tungsten molybdenum sulfide (WMoS4) (space group P-3m1), +1% biaxial strain in the (0001) plane by PBE+D3(BJ) -> frequency of the lowest Γ-point optical mode (negative values denote imaginary frequencies) 21.51 cm-1, mean high-frequency relative permittivity 12.33, n∞ (orientational average) 3.511
Na3AlCSe (space group Ima2) by LDA -> calculated minimum vertical band gap 0.904 eV